{"formula": "hexagonal LaCuGe(11-20)", "sg": "P63/mmc", "case": "8.6 Å thick film", "xc": "PBEsol", "surface energy [J/m²]": 1.40}
{"formula": "wurtzite AlN", "sg": "P63mc", "case": "(10-10) surface, 5.4 Å film", "xc": "PET-MAD-S 1.6 (machine-learned potential)", "surface energy [J/m²]": 2.22}
{"formula": "monoclinic ordered Sn0.2Si0.8", "sg": "C2", "xc": "PBE", "calculated band gap [eV]": 0.59}
{"formula": "4H-SnS2", "case": "sheet, N = 4 layers", "xc": "PBE+D3(BJ)", "remark": "doubtful", "electron affinity [eV]": 5.33, "experimental value": "SnS2 (P-3m1): electron affinity = 4.16 eV (single crystal, 300 K, slight surface contamination, possible band bending, XPS and IPES)"}
{"formula": "orthorhombic TiMoSi", "sg": "Ima2", "case": "Ta-on-Mo substitution, 12.5% Ta doping", "xc": "PBE", "density of states within about 0.4 eV of the Fermi level [states/eV per atom]": 0.764}
{"formula": "r-BN", "case": "sheet, N = 2 layers", "xc": "rev-vdW-DF2", "remark": "doubtful", "electron affinity [eV]": 1.44, "experimental value": "BN (cubic, F-43m): electron affinity = -0.3 eV"}
{"formula": "rhombohedral ordered Mg0.25Zn0.75O", "sg": "R3m", "xc": "PBEsol", "volume [Å³ per atom]": 11.9}
{"formula": "monoclinic SiC(010)", "sg": "Cm", "case": "4.2 Å thick film", "xc": "PBE", "remark": "doubtful", "density of states within about 0.2 eV of the Fermi level [states/eV per atom]": 0.190}